| formula | symmetry | system | functional | conduction band minimum below the vacuum level [eV] | expt. |
|---|---|---|---|---|---|
| ZnSe (zinc selenide) | R3m | (11-20)-oriented surface, film 8.0 angstroms in thickness | HSEsol | 3.5 | ZnSe (F-43m): electron affinity 4.09 eV (approximate value) |